Simulation summary

HSE06 predicts that C on O's site next to Ga on Si's site in alpha-quartz SiO2 (P3221) (charge -1, spin 1, about C1 symmetry, nucleus: O with 2 Si at 1.61 to 1.62 Å, 2.81 Å from the atom with the most spin) has an isotropic ¹⁷O hyperfine coupling a of -9.55 MHz, an axial ¹⁷O hyperfine coupling b (A∥ = a + 2b) of -2.51 MHz, a quadrupole coupling eQVzz/h of ¹⁷O of -5.26 MHz, a field-gradient asymmetry η of 0.26, a net spin on the atom (in its Voronoi cell) of 0.035 electrons and a net s spin on the atom (in its PAW sphere) of 0.002 electrons.

RPBE//r2SCAN+rVV10 gives the reaction Hf(PMe3)* + 4 F* → HfF4(PMe3)(g) at the added Hf atom (originally bonded to 6 F) on (100) HfF4 with one additional HfF4 unit (lateral cell area of 1.52 nm²) (remark: not checked against measurements) a desorption energy of the etch product of -0.02 eV.

rev-vdW-DF2 gives an ordered monolayer of the silanetriol C12H28O3Si (O-H* + R-Si(OH)3 → O-Si(OH)2R* + H2O, R = dodecyl) on β-Si3N4(0001) terminated with 6.0 OH nm⁻² and 6.0 NH nm⁻² (surface density 2 molecules per nm², 1 in each cell) (remark: this kind of calculation missed its lab check; such tilts were far too large; the silanes aren't cross-linked) a tilt of the tails from the surface normal of 69 degrees.

ωB97M-V with measured sublimation enthalpies and rev-vdW-DF2's formation energy of the solid predicts that the reaction Ru(acac)2(CO)2(g) + 4/3 Al(CH3)3(g) → RuAl(s) + 1/3 Al(acac)(CH3)2(g) + 5/3 CH3CCC(CH3)O(g) + 17/6 CO(g) + 5/2 CH4(g) + 5/6 H2O(g) (acac: acetylacetonate) (remark: this method missed its lab check) has a reaction enthalpy at 298 K of 1.90 eV.

HSE06 predicts that the Σ3 (110) twist grain boundary in diamond-cubic Si (remark: from thin grains and few k-points, so it can be tenths of an eV off) has a calculated band gap of 1.35 eV, a highest occupied level relative to the bulk valence band maximum of -0.05 eV and a lowest empty level relative to the bulk conduction band minimum of 0.16 eV.

RPBE gives diffusion of the Ti self-interstitial along the (131) twin boundary in C54 TiSi2 (lattice parameters labelled so that a < b < c) (remark: not checked against measurements; a path might leave an antisite behind) a migration barrier (along [10-1]) of 1.55 eV.

rev-vdW-DF2 predicts that O adsorbed on Ir(111) (3 O* per cell, areal density 5.2 nm⁻², weakest-binding O at its minimum-energy site, other O* staying adsorbed) has a height of O above the clean surface's top atoms of 1.37 Å, a distance from O to the nearest Ir of 2.07 Å, a distance from O to the nearest other O of the layer of 4.73 Å and a Bader charge of O of -0.70 e.

HSE06 predicts that an adatom of Al on free-standing monolayer 1T-ZrS2 (remark: depends on the cell's size; not checked against measurements) has a formation energy when neutral (from fcc Al) of 1.08 eV.

scalar-relativistic LDA predicts that an isolated system of one neutral xenon atom and one neutral lanthanum atom (ΔE = E_pair − ΣE_atom, lowest electronic state identified) (remark: not checked against measurements) has an interaction energy (0.35 Å apart) of 10713.7 eV, an interaction energy (0.4 Å apart) of 7390.0 eV, an interaction energy (0.45 Å apart) of 5275.4 eV, an interaction energy (0.5 Å apart) of 3798.4 eV, an interaction energy (0.6 Å apart) of 2073.7 eV and an interaction energy (0.7 Å apart) of 1259.3 eV.

r2SCAN+rVV10 gives Zn-Hf co-doped wurtzite AlN with 8.33% Zn and 8.33% Hf on the cation sites ((0001) film, -1% biaxial strain, one Al40Zn4Hf4N48 SQS, single-domain) (remark: not checked against measurements) an elastic constant C11 of 378 GPa, an elastic constant C12 of 157 GPa, an elastic constant C13 of 119 GPa, an elastic constant C33 of 350 GPa and an elastic constant C44 of 102 GPa.

harmonic transition-state theory on rev-vdW-DF2 gives the elementary step SiH2OC(CH3)(CHC(CH3)(O))* → SiHOC(CH3)(CHC(CH3)(O))* + H* over the Ru(0001) slab (remark: this method missed its lab check on barriers) a log10 of the forward rate constant in s⁻¹ (200 °C) of 13.0, a log10 of the forward rate constant in s⁻¹ (300 °C) of 13.1, a log10 of the forward rate constant in s⁻¹ (400 °C) of 13.1 and a log10 of the backward rate constant in s⁻¹ (300 °C, per site at unit coverages) of 11.9.

r2SCAN gives an O atom (bonded to 2 In and 2 Zn at 1.94 to 2.42 Å) in amorphous In-Ga-Zn oxide (In:Ga:Zn = 5:1:6) (defect-free, quenched sample 3) (remark: such values missed their lab check; a learned potential made the glass) a quadrupole coupling C_Q of ¹⁷O of -2.79 MHz and a field-gradient asymmetry η of 0.88.

r2SCAN+rVV10 predicts that a free-standing (-101) slab of monoclinic (P21/c) Hf0.5Zr0.5O2 with 16 cation layers (Hf and Zr ordered on alternating planes, unpassivated) (remark: not checked against measurements) has a surface stress along the cell's 5.21 Å edge (positive if tensile) of -2.32 N/m, a surface stress perpendicular to the cell's 5.21 Å edge (positive if tensile) of 4.98 N/m and a magnitude of the shear surface stress along the cell's 5.21 Å edge of 0.02 N/m.

PBE0-D3(BJ)//ωB97X-D3(BJ) gives gaseous SbH(NHMe)2 (name: hydridobis(methylamido)antimony) (remark: not checked against measurements; the ion is at best metastable) an adiabatic electron affinity of -0.19 eV and an anion vertical detachment energy of 0.95 eV.

PBE0-D3(BJ) gives the gas-phase reaction W(NtBu)2(NMe2)2 + H2 → W(NtBu)2H(NMe2) + HNMe2 a magnitude of the transition state's imaginary frequency of 1148 cm-1, a H-H distance in the transition state (breaking bond) of 0.960 Å, a W-N distance in the transition state (breaking bond) of 2.161 Å, a N-H distance in the transition state (forming bond) of 1.406 Å and a W-H distance in the transition state (forming bond) of 2.010 Å.

ωB97X-D3(BJ) predicts that gaseous SbCl3(PH3) (name: trichloro(phosphine)antimony) has a Hirshfeld charge on the Sb atom of 0.45 e, a least positive Hirshfeld charge on one Cl atom of -0.20 e, a most positive Hirshfeld charge on one Cl atom of -0.17 e and a Hirshfeld charge on the phosphine ligand of 0.09 e.

PBE0-D3(BJ)//ωB97X-D3(BJ) predicts that gaseous GaMe(AsH3) (name: (arsine)(methyl)gallium) (remark: not checked against measurements) has a vertical ionization energy of 7.33 eV and an adiabatic ionization energy of 6.90 eV.

ωB97X-D3(BJ) gives gaseous SnH(OMe) (name: hydrido(methoxo)tin) a Sn-H distance (center to ligand) of 1.784 Å, a Sn-O distance of 1.964 Å and a H-Sn-O angle of 94 degrees.

harmonic transition-state theory on RPBE//rev-vdW-DF2 predicts that the reaction Al(Me-amd)I* → Al(Me-amd)* + I* on Al/Ir-terminated IrAl(110) (Me-amd: N,N'-dimethylacetamidinate) has a log10 of the forward rate constant in s⁻¹ (200 °C) of 11.4, a log10 of the forward rate constant in s⁻¹ (300 °C) of 11.6, a log10 of the forward rate constant in s⁻¹ (400 °C) of 11.7 and a log10 of the backward rate constant in s⁻¹ (300 °C, per site at unit coverages) of 8.1.

HSE06 ΔSCF on r2SCAN+rVV10 geometries gives a surface Al atom (bonded to 3 O, and to O of the adsorbate; 0.4 Å above the adsorbate-free surface's top heavy atom) beside adsorbed atomic O on bare alpha-Al2O3 (0001) (coverage = 0.73/nm2) (remark: its calibration, in a metal, may not carry over) a core-level Al 2p3/2 binding energy (from the vacuum level of the adsorbate-free surface, calibrated to one measured line) of 78.93 eV.

HSE06 on r2SCAN geometries gives an O atom (bonded to 1 In and 3 Ga at 1.87 to 2.21 Å) in amorphous InGaZnO4 (quenched structure 4, no defects) (remark: such values missed their lab check; a learned potential made the glass) a quadrupole coupling C_Q of ¹⁷O of 2.13 MHz.

CCSD(T)//ωB97X-D3(BJ) predicts that the ionizing collision of an electron with a free SnOBr molecule producing SnBr + O⁺ + 2e (remark: not checked against measurements) has a thermochemical threshold energy at 0 K of 16.83 eV.

rev-vdW-DF2 gives COOH adsorbed on Mo(110) a shortest bond from adsorbate O to surface Mo of 2.19 Å, a shortest bond from adsorbate C to surface Mo of 2.16 Å, a longest O-C bond length within the adsorbate of 1.37 Å and a O-H bond length within the adsorbate of 0.98 Å.

LAK on r2SCAN geometries predicts that a Ga atom (bonded to 5 O at 1.88 to 1.98 Å) in amorphous In-Ga oxide (In:Ga = 1:5) (defect-free, quenched sample 1) (remark: such values missed their lab check; a learned potential made the glass) has a quadrupole coupling C_Q of ⁷¹Ga of -16.4 MHz.